{"compound": "NiPtRhW", "space_group": "I-4m2", "system": "neutral nickel on the tungsten site (NiW), 32-atom cell", "method": "DFT-r2SCAN", "mean radial shift ⟨Δr⟩ of the defect's first neighbours (negative if inward) [Å]": 0.006, "maximum host-atom displacement [Å]": 0.055}
{"compound": "SnAg5Pd6", "space_group": "P2/m", "system": "neutral palladium on the silver site (PdAg) (next to 4 Ag and 8 Pd), 24-atom cell", "method": "DFT-r2SCAN", "mean radial shift ⟨Δr⟩ of the defect's first neighbours (negative if inward) [Å]": -0.016, "maximum host-atom displacement [Å]": 0.027}